DFT results

According to r²SCAN+rVV10, HfSiAs [P4/nmm, No. 129] has an unscreened plasma frequency along a of 6.18 eV, an ω_p (E ∥ b) of 6.18 eV, a plasma frequency ω_p along c of 2.70 eV and a maximum plasma frequency over all directions of 6.18 eV.
At the at 0 K, r²SCAN level, scheelite-type sodium neodymium tungstate [I-4, No. 82] shows a maximum r_ij^S of 2.19 pm/V, a largest clamped electro-optic figure of merit n³r/ε with ε along the field of 1.50 pm/V and a n³r^S in the optimum orientation of 15.4 pm/V.
At the r²SCAN+rVV10 level, TlTeS [P1, No. 1] shows a mean atomic volume of 30.1 A^3/atom.
According to r²SCAN+rVV10, BiSb3S6 [P21/m] has a magnetic moment of 0.00 Bohr magnetons per atom.